Q: What does r²SCAN give for Ti5Co4Al (space group #123)?
A: The largest on-site spin moment is 1.225 Bohr magnetons.

Task: estimate the MGGAC result for Cs4CrSe4 (space group #121).
Answer: largest on-site spin moment 2.240 Bohr magnetons

Task: estimate the optB86b-vdW+U+SOC result for UNCl (space group #129) (+3% strain along [001], no Poisson relaxation).
Answer: largest on-site spin moment 1.487 Bohr magnetons and magnitude of the largest atomic orbital magnetic moment 1.617 Bohr magnetons

Task: estimate the r²SCAN result for CuZn2P2O8 (space group #2) (biaxial ε_∥ = -3.6%, (100) plane).
Answer: largest on-site spin moment 0.683 Bohr magnetons, E_strain 15.86 meV/atom and average in-plane stress (tensile positive) -6.350 GPa

Q: What does PBEsol give for RbVBr3 (space group P63/mmc) (+1.5% uniaxial strain along [1-100])?
A: The largest on-site spin moment is 2.590 Bohr magnetons, the E_strain is 0.473 meV/atom and the uniaxial stress (tension positive) is 0.369 GPa.
Experiment gives unstrained RbVBr3 (P63/mmc) an ordered moment of 1.53 μB (for V, neutron diffraction).

Q: What does PBEsol give for NpNi2 (space group R-3m) (+1% uniaxial strain along [0001]) (remark: doubtful: the result may have an error that comes from the set-up or the analysis)?
A: The largest on-site spin moment is 2.982 Bohr magnetons.

Q: What does PBEsol give for Chevrel-phase UMo6S8 (biaxial ε_∥ = +1%, (10-10) plane) (remark: doubtful: the result may have an error that comes from the set-up or the analysis)?
A: The largest on-site spin moment is 1.998 Bohr magnetons.

Task: estimate the HSE06 result for Na2ScTiO4 (space group P2/m) (+0.8% biaxial strain in the (001) plane).
Answer: largest on-site spin moment 0.866 Bohr magnetons

Task: estimate the HSE06 result for Li2MnTeO6 (space group #146) (two-up, one-down spin sequence).
Answer: largest on-site spin moment 2.926 Bohr magnetons and energy relative to the ferromagnetically initialized state 4.526 meV per Mn atom

Q: What does HSE06 give for NiAg2Mn2O6 (space group #146) (under 6 GPa)?
A: The largest on-site spin moment is 2.964 Bohr magnetons.

Q: What does HSE06+D3(BJ) give for MnPtO4 (space group #12)?
A: The largest on-site spin moment is 3.122 Bohr magnetons.

Q: What does LDA give for VOF2 (space group #44) (moments aligned in the same direction)?
A: The largest on-site spin moment is 0.998 Bohr magnetons.

Q: What does sX-LDA give for Sr2Cr2O5 (space group Pmmm)?
A: The largest on-site spin moment is 3.195 Bohr magnetons.

Task: estimate the WC result for CrPt2In (space group #123) (+2.4% equibiaxial strain in (001), other strain components zero).
Answer: largest on-site spin moment 3.835 Bohr magnetons

Task: estimate the HSE06 result for U3ReO12 (space group #229) (biaxial ε_∥ = +0.75%, (110) plane).
Answer: largest on-site spin moment 0.298 Bohr magnetons

Q: What does HSE06 give for CsCrTe2 (space group #160) (under 1 GPa)?
A: The largest on-site spin moment is 3.332 Bohr magnetons.